Computed values

## InGaZnO₄ with an amorphous structure, Zn atom (bonded to 4 O; 3.05 Å from the defect) at an O vacancy holding one H (charge -1; as H on metal; the missing O was bonded to 2 In and 1 Zn; nearest metals In at 2.0 Å, In at 2.1 Å, Zn at 2.4 Å, Ga at 2.8 Å and Ga at 2.9 Å)
LAK on r²SCAN geometries results
remark: such values missed their lab check; a learned potential made the glass; metals trap two of the electrons, and in HSE06 such forms are almost never as stable as charge +1
quadrupole coupling C_Q of ⁶⁷Zn: 20.5 MHz